Computed values

Ca2CdSbBi in Cmc2_1 was studied in DFT-r2SCAN, where its V/N equals 30.5 Å³ per atom.
Within HISS, a (11-20)-oriented surface of YCo2Zn in R3m (thickness t = 8.0 Å) (remark: doubtful: it includes the strain energy of another functional's geometry) is found to have a surface energy σ of 1.32 J/m^2.
A neutral B-site vacancy (V_B) in Ti2Ir6B in Fm-3m (36-atom cell, chemical potentials of the pure elements) was studied in DFT-r2SCAN, where its defect formation enthalpy ΔHf equals 0.24 eV.
Within PET-MAD-S 1.6 (machine-learned potential), Cs2BiF6 in P-3m1 is found to have a B0 of 22 GPa.
A slab cut parallel to the (10-10) plane of Y3PSe2 (approximately 14 Å thick, {211} in cubic notation, with indium replacing the outermost yttrium) was studied in HISS, where its theoretical band gap Eg equals 0.00 eV.
Within PBEsol+DMFT, the (100) surface of CrPd8 in I4/mmm (4.1 Å film) (remark: not the ground state) is found to have a largest paramagnetic-state d-shell local moment at long times of 4.355 μB, a largest instantaneous d-shell magnetic moment of 4.438 μB and a quasiparticle mass enhancement of 1.656.
Within DFT-HSE06, Li2SrSe2 in P-3m1 is found to have a theoretical minimum vertical band gap of 4.121 eV.
Mg2HfGa5 in I4/mmm was studied in PET-OMAD-S (machine-learned potential), where its isotropic shear modulus μ (Hill approximation) equals 32.94 GPa, its aggregate Young's modulus Y (VRH) equals 85.11 GPa, its elastic stiffness coefficient c11 equals 116.8 GPa, its elastic stiffness coefficient c12 equals 46.63 GPa, its elastic stiffness coefficient c13 equals 36.76 GPa and its elastic stiffness coefficient c33 equals 140.1 GPa.
The (10-10) surface of BaCu2Al in P63/mmc (11.1 Å film) was studied in HSEsol (remark: doubtful: it includes the strain energy of another functional's geometry), where its surface energy σ equals 1.06 J/m^2.
Within rev-vdW-DF2, InGaAl2S4Se2 in Cm is found to have an electron band mass of 0.21 m₀.
Hf4Cu4Sn2Si2As3P in Fmm2 was studied in SevenNet-0 (machine-learned potential), where its heat of formation equals -0.46 eV per atom.
Within DFT-HSE06, a (110)-oriented surface of Ag7Cu3 in P4/mmm (thickness t = 8.1 Å) (remark: doubtful: it includes the strain energy of another functional's geometry) is found to have a surface energy σ of 0.93 J/m^2.